First-principles data

Task: estimate the RPBE//rev-vdW-DF2 result for the Al₂Pt (221) surface [Fm-3m] (outer planes as cut: Al2/Pt/Al2/Pt at depths of 0.0/0.5/1.0/1.5 Å) (remark: not checked against measurements; the surface reconstructs far from this termination).
Answer: work function Φ 4.00 eV